Computed values

Task: estimate the a learned potential, which relaxed it where DFT didn't result for LiGaSn (space group P63mc).
Answer: equilibrium volume predicted by a machine-learned interatomic potential 20.90 Å3/atom, ΔE$_f$ (MLIP-only relaxation) -0.258 eV per atom and energy relative to competing phases after MLIP-only relaxation 38 meV per atom